Simulation summary

Within LDA, AlB2-type CrB2 (biaxially strained by +2% in the (0001) plane, cell otherwise fixed) is found to have a net moment of 0.00 μB per atom.

the potassium gold phosphide K5AuP2 in R-3m was studied in HSE06, where its theoretical band gap equals 1.71 eV.

Within PBEsol, ε-Bi2O3 ((001) biaxial strain, ε = -1.2%) is found to have a hole mass (harmonic mean over directions) of 0.740 m_e, an energy relative to the unstrained cell of 1.977 meV/atom and a mean in-plane stress, positive in tension of -1.217 GPa.

ZrSnSi2O8 in I-4 ((001) biaxial strain, ε = +1.5%) was studied in MS-B86bl, where its theoretical smallest direct gap equals 3.070 eV.

CuInSi2O6 in R3 was studied in M06-SX, where its theoretical smallest direct gap equals 3.193 eV.

the mercury thallium lead bromide HgTl2PbBr4 in C2/m ((100) biaxial strain, ε = -1.5%) was studied in PBEsol, where its volume equals 32.1 Å³ per atom.

the Co-Sn compound Co4Sn in R-3m was studied in PET-OMat-S (machine-learned potential), where its energy of formation equals 0.44 eV per atom.

Within r²SCAN+D3(BJ), the tin platinum selenide SnPt2Se6 in C2/m (-0.5% uniaxial deformation along [010]) is found to have a mean electron mass of 0.42 electron masses.

Within LDA, Al6NPAs4 in Pm is found to have a density of states within about 0.4 eV of the Fermi level of 0.031 states/eV per atom.

AlPb2NbO6 in Amm2 (on the lattice of ScPb2NbO6) was studied in r2SCAN, where its mean distance to the nearest neighbour equals 2.002 Å and its mean distance from the Al site to its 6 nearest neighbours equals 2.082 Å.

Sb2CrO2S3 in I4/mmm (↑↓↑↓ spin stacking of (101) planes) was studied in HSE06, where its density of states within about 0.4 eV of the Fermi level equals 0.295 states/eV per atom and its largest spin moment on one atom equals 2.875 μB.

WNb3S7Te in Pm (pressurized to 4.5 GPa) was studied in r²SCAN+rVV10, where its longest distance from S to its first shell of neighbours equals 2.478 Å and its change in volume equals -7.535 %.

Within HSE06+D3, CO2 in P42/mnm (pressurized to 2 GPa) (remark: doubtful: two programs disagree under rVV10) is found to have a hole mass (harmonic mean over directions) of 2.491 m_e.

the Cu-Au-Sn compound CuAuSn6 in R-3 was studied in HSE06, where its density of states within about 0.2 eV of the Fermi level equals 0.423 states/eV per atom.

Within LDA, SnGeSeTe in R3m (+3% uniaxial deformation along [0001]) is found to have a volume of 26.3 Å³ per atom.

Within LDA, hexagonal HgO (+2% uniaxial deformation along [11-20]) (remark: doubtful) is found to have a hole mass (harmonic mean over directions) of 1.859 m_e.